DFT results

r2SCAN+rVV10 run on CuGaI₂Br₂ (space group C2) finished: 3d orbital population per Cu atom (occupied states) = 9.9, occupied Cu 3d band centre relative to the VBM = -0.81 eV, 4s orbital population per Ga atom (occupied states) = 1.0, occupied Ga 4s band centre relative to the VBM = -7.91 eV, 4p orbital population per Ga atom (occupied states) = 1.7, 5p orbital population per I atom (occupied states) = 5.2
r2SCAN meta-GGA run on La₃MgIn₂ (space group P4/mmm) finished: 5p orbital population per In atom (occupied states) = 2.0, DOS-weighted average of E − EF over occupied In 5p states = -1.36 eV
r2SCAN+rVV10 run on La₃PS₆ (space group Cmc2₁) finished: 5d orbital population per La atom (occupied states) = 1.7, 4f orbital population per La atom (occupied states) = 0.2, occupied La 4f band centre relative to the VBM = -1.48 eV, 3p orbital population per P atom (occupied states) = 2.8, 3p orbital population per S atom (occupied states) = 4.7, occupied S 3p band centre relative to the VBM = -2.28 eV
r2SCAN+U run on Ra₂CrPaO₆ (space group Fm3̄m) finished: 3d orbital population per Cr atom (occupied states) = 4.1, occupied Cr 3d band centre relative to the VBM = -1.97 eV, 6d orbital population per Pa atom (occupied states) = 1.8, occupied Pa 6d band centre relative to the VBM = -3.61 eV, 5f orbital population per Pa atom (occupied states) = 1.6, occupied Pa 5f band centre relative to the VBM = -2.33 eV
r2SCAN meta-GGA run on PbHfGeO5 (space group C2/c) finished: 4s orbital population per Ge atom (occupied states) = 0.5, occupied Ge 4s band centre relative to the VBM = -7.49 eV, 4p orbital population per Ge atom (occupied states) = 1.0, occupied Ge 4p band centre relative to the VBM = -4.56 eV, 2p orbital population per O atom (occupied states) = 5.0, occupied O 2p band centre relative to the VBM = -2.73 eV
r2SCAN meta-GGA run on Hf₃SiO₈ (space group I4̄2m) finished: 5d orbital population per Hf atom (occupied states) = 1.7, occupied Hf 5d band centre relative to the VBM = -3.49 eV, 3p orbital population per Si atom (occupied states) = 0.8, occupied Si 3p band centre relative to the VBM = -4.48 eV, 2p orbital population per O atom (occupied states) = 5.0, occupied O 2p band centre relative to the VBM = -2.63 eV
r2SCAN+U run on NaBa2Ni3O6 (space group C2/m) finished: 5p orbital population per Ba atom (occupied states) = 5.9, occupied Ba 5p band centre relative to the VBM = -11.40 eV, 3d orbital population per Ni atom (occupied states) = 8.3, occupied Ni 3d band centre relative to the VBM = -2.50 eV, 2p orbital population per O atom (occupied states) = 5.1, occupied O 2p band centre relative to the VBM = -2.95 eV
r2SCAN meta-GGA run on HfCuGa (space group P6₃mc) finished: 5d orbital population per Hf atom (occupied states) = 3.1, DOS-weighted average of E − EF over occupied Hf 5d states = -2.46 eV, 3d orbital population per Cu atom (occupied states) = 9.6, DOS-weighted average of E − EF over occupied Cu 3d states = -3.68 eV, 4s orbital population per Ga atom (occupied states) = 1.2, DOS-weighted average of E − EF over occupied Ga 4s states = -7.06 eV